* dissociation step *Al(CH3)2Cl → *Al(CH3)Cl + *CH3 on the (110) facet of CoAl terminated by both Al and Co: harmonic transition-state theory on rev-vdW-DF2 (remark: this method missed its lab check on barriers; it probably has a faster way to split) 200 °C forward rate constant, log10(k/s⁻¹) 9.9, 300 °C forward rate constant, log10(k/s⁻¹) 10.2, 400 °C forward rate constant, log10(k/s⁻¹) 10.5, 300 °C reverse rate constant per site at unit coverages, log10(k/s⁻¹) 4.9, log₁₀ of the surface reaction probability per collision from the gas phase at 300 °C 0.0
* reaction Ni(iPr-dad)2(g) + 2 SiH4(g) → NiSi2(s) + 4 CH3C(CH2)NH2(g) + 2 C2H4(g) + 2 H2(g), iPr-dad: 1,4-diisopropyl-1,4-diazabutadiene: ωB97M-V with measured sublimation enthalpies and rev-vdW-DF2's formation energy of the solid (remark: this method missed its lab check) ΔH(298 K) of reaction -0.28 eV
* gas-phase reaction SnEt4 + H2S → SnEt3(SH) + C2H6: transition-state theory on r2SCAN-D4//PBE0-D3(BJ) (remark: not checked against measurements; the barrier from the reactants' complex may be much higher) log10(k_obs/s⁻¹) under pseudo-first-order conditions, 100 Pa co-reactant, 200 °C -10.1, log10(k_obs/s⁻¹) under pseudo-first-order conditions, 100 Pa co-reactant, 300 °C -7.9, log10(k_obs/s⁻¹) under pseudo-first-order conditions, 100 Pa co-reactant, 400 °C -6.3
* fully passivated Si(100)-2×1 with one NH2 on each dimer atom along one side of the row and one H on each along the other, band of the N-H stretch of weakly hydrogen-bonded NH bonded to Mo and Si (one mode per cell) at the reacting site after the step N-H* + MoO2Cl2 → N-MoO2Cl* + HCl, 1.2 nm² cell: r2SCAN+rVV10 (remark: not checked against measurements; this method's intensities are noisy on Si and Ge, and weak ones by twofold or more; the product may have lower forms) IIR per cell (E ⊥ surface) 7.9 km/mol
* gold cluster (n = 6) on a bare theta-phase TaN(0001) substrate with an tantalum-terminated surface, lowest heaped or upright form: GGA-PBEsol closest Au···Au contact within the cluster 2.71 Å, shortest distance to a surface Ta atom 2.69 Å, total Bader charge of the cluster -3.08 e, Σm_Hirshfeld over the cluster atoms (spin only) 0.0 μB, E_adh (vs. isolated cluster at its as-adsorbed geometry, positive if bound) 15.97 eV
* an isolated pair of neutral K and Ca atoms, lowest electronic state found: scalar-relativistic r2SCAN energy separation of the two lowest-lying electronic configurations found at an internuclear distance of 1.5 Å 0.22 eV, energy separation of the two lowest-lying electronic configurations found at an internuclear distance of 1.6 Å 0.22 eV, energy separation of the two lowest-lying electronic configurations found at an internuclear distance of 1.8 Å 0.18 eV, energy separation of the two lowest-lying electronic configurations found at an internuclear distance of 2 Å 0.39 eV, energy separation of the two lowest-lying electronic configurations found at an internuclear distance of 2.2 Å 0.50 eV, energy separation of the two lowest-lying electronic configurations found at an internuclear distance of 2.4 Å 0.51 eV
* elementary step H2* → 2H* on Mo(110) with a Br precoverage of 3.6 × 10¹⁴ atoms/cm², 1.12 nm² cell: harmonic transition-state theory on r2SCAN+rVV10//rev-vdW-DF2 (remark: the same calculation in rev-vdW-DF2 missed its lab check on clean surfaces' barriers) 200 °C forward rate constant, log10(k/s⁻¹) 13.0, 300 °C forward rate constant, log10(k/s⁻¹) 13.1, 400 °C forward rate constant, log10(k/s⁻¹) 13.1, 300 °C reverse rate constant per site at unit coverages, log10(k/s⁻¹) 3.5, log10 of the unblocked reaction probability per gas-surface encounter at 300 °C (no blocking by the layer) 0.0
* reduced-density amorphous InGaZnO4 (ρ = 5.24 g cm⁻³), O atom (bonded to 2 In and 1 Ga; to 3 In and 1 Ga without the defect; 3.12 Å from the defect) at an O vacancy holding one H (charge +1; as H on metal; the missing O was bonded to 1 In, 2 Ga and 1 Zn; nearest metals Ga at 2.0 Å, Ga at 2.0 Å, Zn at 2.1 Å, In at 2.4 Å and Zn at 3.7 Å): LAK on r2SCAN geometries (remark: such values missed their lab check; a learned potential made the glass; the structure isn't a minimum in HSE06) electric quadrupole coupling constant C_Q of the O-17 nucleus 3.53 MHz
* hydroxylated monoclinic HfO2 (-111) facet with 2.3 terminal OH and 2.3 μ-OH groups per nm², N atom (bonded to 2 C and Si, and to Hf of the surface) of intact adsorbed trimethyl(pyrrolidino)silane, coverage 0.76 per nm²: HSE06 ΔSCF on r2SCAN+rVV10 geometries (remark: its lab check passed, but had no case like this) N 1s core-level binding energy (CLBE, from the surface's pre-adsorption vacuum level, aligned to one measured peak) 404.02 eV
* dissociation step CH3NH2(a) → CH3(a) + NH2(a) on the Si-terminated C49-TiSi2(021) slab (bulk cell with a < c < b): rev-vdW-DF2 (remark: not checked against measurements) reaction energy for separately adsorbed reactants and products -1.67 eV
* amorphous oxide of In and Ga in the atomic ratio 1:2, Ga atom (bonded to 4 O at 1.82 to 1.90 Å) (the lower in coupling of 2 such), defect-free, quenched sample 2: LAK on r2SCAN geometries (remark: such values missed their lab check; a learned potential made the glass) ⁷¹Ga quadrupole coupling C_Q (eQV_zz/h) -16.4 MHz
* reaction Al(Me-amd)Cl2* → Al(Me-amd)Cl* + Cl* on Al-terminated θ-CuAl2(001), Me-amd: N,N'-dimethylacetamidinate: r2SCAN+rVV10//rev-vdW-DF2 (remark: this method puts whole depositions too far uphill) reaction energy for separately adsorbed reactants and products 0.12 eV